{"formula": "(111)-oriented CoSi₂ with a bare surface ending in the atomic planes Si, Co, Si", "case": "surface Co atom (bonded to 7 Si, and to C of the adsorbate; 0.5 Å below the adsorbate-free surface's top heavy atom) beside reacted hexafluorobutadiene (split into C4F5 (on Co and Si) and F (on Si)), adsorbed at an areal density of 0.91/nm²", "xc": "PBEsol ΔSCF on r2SCAN+rVV10 geometries", "remark": "its lab check passed, but had no case like this; other products may be lower", "Co 2p3/2 core-level shift with respect to the substrate line [eV]": 0.09}
{"formula": "pristine cobalt (0001) substrate", "case": "surface Co atom (bonded to 9 Co, and to C of the adsorbate; level with the adsorbate-free surface's top heavy atom; one of 2 alike) beside reacted EtI (split into C2H5 (on Co) and I (on Co)), adsorbed at an areal density of 1.19/nm²", "xc": "RPBE ΔSCF on r2SCAN+rVV10 geometries", "remark": "its lab check passed, but had no case like this; other products may be lower; about the mean of a spin-split line", "Co 2p3/2 core-level shift with respect to the substrate line [eV]": -0.12}